Calculated properties

ωB97X-D3(BJ) predicts that gaseous PbH4⁻ (doublet, anion of: lead tetrahydride) (remark: the ion is at best metastable) has a shortest Pb–H bond length (central atom to ligand) of 1.834 angstrom, a longest Pb–H distance from the central atom to a ligand of 2.012 angstrom, a min ∠H-Pb-H of 97 degrees and a maximum H–Pb–H valence angle of 158 degrees.